Calculated properties

hexagonal Mg$_{3}$Au(0001) slab (space group P6$_{3}$/mmc, no. 194), 17.2 Å thick layer | LDA+SOC | work function Φ 3.47 eV
Ag, (0001) film, about 7 Å thick | PBEsol+D3(BJ) | work function Φ 4.67 eV
tetragonal Ag$_{2}$Cu$_{2}$Al(110) slab (space group I4mm, no. 107), 4.2 Å thick layer | PBEsol | work function Φ 4.61 eV
MgZn3O4 (space group Amm2), (010) surface, 4.0 Å film | PBE | work function Φ 5.59 eV
monoclinic PdNiSi$_{2}$(001) slab (space group P2$_{1}$/m, no. 11), 5.9 Å thick layer | r2SCAN | work function Φ 4.64 eV
hcp sodium(0001) slab, 9.3 Å thick layer | r²SCAN+D3(BJ) | work function Φ 2.96 eV; vs expt.: Na (Im-3m): work function = 2.7 eV (polycrystal, preferred literature value)
monoclinic PdPTe(010) slab (space group Cm, no. 8), 3.6 Å thick layer | LDA | work function Φ 4.95 eV
monoclinic Hg$_{2}$As$_{3}$I(001) slab (space group C2/c, no. 15), 12.5 Å thick layer | PBE | work function Φ 4.41 eV
orthorhombic TaWMo(010) slab (space group Fmm2, no. 42), 9.1 Å thick layer | PBEsol | work function Φ 4.76 eV
monoclinic Ni$_{2}$GeSi(010) slab (space group P2$_{1}$/m, no. 11), 3.4 Å thick layer | PBE | work function Φ 4.54 eV
tetragonal FeCu(110) slab (space group P4/mmm, no. 123), 7.0 Å thick layer | PBE | work function Φ 4.21 eV
damiaoite (PtIn$_{2}$), (111) slab, 7.5 Å thick layer | revPBE | work function Φ 3.94 eV
YIn$_{3}$, slab cut parallel to the (111) plane, ≈10-Å-thick layer | PBEsol | work function Φ 4.06 eV
LaPt2Si2 (space group P4/nmm), (100) surface, 6.5 Å film | PBE | work function Φ 3.95 eV
monoclinic ZrSnS$_{4}$ (space group P2/m, no. 10), nanosheet, layer count 3 | LDA | work function Φ 6.71 eV
tetragonal CeRuPO(100) slab (space group P4/nmm, no. 129), 4.0 Å thick layer | PBEsol | work function Φ 4.27 eV
monoclinic Co$_{2}$Cu(001) slab (space group P2/m, no. 10), 18.2 Å thick layer | r²SCAN+rVV10 | work function Φ 5.03 eV
orthorhombic MoWSi$_{4}$(100) slab (space group Cmmm, no. 65), 9.0 Å thick layer | LDA | work function Φ 4.54 eV
MnP-type PdSi (space group Pnma), (010) surface, 5.1 Å film | PBEsol | work function Φ 4.65 eV
WSTe, Sb$_\text{Te}$ center in a sheet, 8.33% Sb doping | PBE (remark: doubtful) | work function Φ 5.60 eV
monoclinic TaWSe$_{4}$ (space group C2/m, no. 12), nanosheet, layer count 2 | PBE+D3(BJ) | work function Φ 5.33 eV
orthorhombic MoGeO$_{4}$(010) slab (space group Cmmm, no. 65), 13.4 Å thick layer | PBE (remark: not the ground state) | work function Φ 5.19 eV
delta′-NbN (space group P63/mmc), (10-10) surface, 7.5 Å film | r2SCAN | work function Φ 4.07 eV; vs expt.: NbN (phase not stated): work function = 3.92 eV
α-tantalum hemicarbide(10$\bar{1}$0) slab, 8.0 Å thick layer | PBE | work function Φ 3.18 eV